We ran rev-vdW-DF2//r2SCAN+rVV10 on the etch step *RuO + *F → RuOF(g) (the Ru is an adatom, and takes F from the terrace) on Ru(10-10) with 4.4×10¹⁴ F/cm² on its terrace (0.92 nm^2 surface supercell) (remark: not checked against measurements; its electronic state is in doubt; r2SCAN+rVV10's magnetism here may be an artefact; the open-shell product is less sure) and found that its reaction energy (to the separated products) is 5.37 eV, its desorption energy of the gaseous product is 5.29 eV and its desorption energy of the gaseous product (from its lowest adsorbed form found) is 5.98 eV.